{"formula": "rocksalt PbSe", "case": "uniaxially strained by +3.6% along [001], zero transverse strain", "xc": "r²SCAN", "hole mass (harmonic mean over directions) [m_e]": 0.144, "energy relative to the unstrained cell [meV/atom]": 12.98, "uniaxial stress, positive in tension [GPa]": 3.657, "lab value": "unstrained PbSe (Fm-3m): hole mass = 0.34 m_e (300 K)"}
{"formula": "Al₂AsP", "sg": "#115", "case": "(4+4) SL", "xc": "HSE06@PBE", "calculated band gap [eV]": 2.01}
{"formula": "Al₂ScN₃", "sg": "#119", "xc": "optB88-vdW", "remark": "doubtful: it includes the strain energy of another functional's geometry", "formation energy [eV per atom]": -1.65}
{"formula": "TiYGe", "sg": "#129", "xc": "GGA-PBEsol", "resistivity at 300 K [μΩ cm]": 59.6}
{"formula": "Re3Os", "sg": "Pm-3n", "xc": "GGA-PBE", "calculated band gap [eV]": 0.00}
{"formula": "w-BN", "case": "+1.6% isotropic strain within the (11-20) plane", "xc": "mBJ", "mean electron effective mass [electron masses]": 0.44}
{"formula": "InCu₂Ti", "sg": "#225", "case": "cell parameters taken from TiCu₂Al", "xc": "DFT-LDA", "calculated band gap [eV]": 0.00}
{"formula": "GeSiC₂", "sg": "#160", "case": "biaxially strained by +3% in the (0001) plane, cell otherwise fixed", "xc": "GGA-PBEsol", "energy relative to the unstrained cell [meV/atom]": 29.67, "mean in-plane stress, positive in tension [GPa]": 13.02}